First-principles data

4H-carborundum, Au at an interstitial site (Auᵢ), lowest-energy configuration for each charge state | DD-r²SCAN (remark: not checked against measurements) | relaxation volume ΔV_rel of the +1 charge state, Fermi energy at the valence band edge: 17.7 Å³ | relaxation volume for q = +1, EF at the CBM: 18.2 Å³ | sensitivity of the defect formation energy to biaxial tensile strain in the (001) plane, charge state +1, electron chemical potential at the VBM: -499 meV/% | dE_f/dε for uniaxial stress ∥ [100] (ε > 0 in tension, q = +1, EF = E_VBM, min. over orientations): -202 meV/% | formation energy change per unit tensile strain under [100] uniaxial stress, highest value over orientations, q = +1, EF at the valence band maximum: -197 meV/%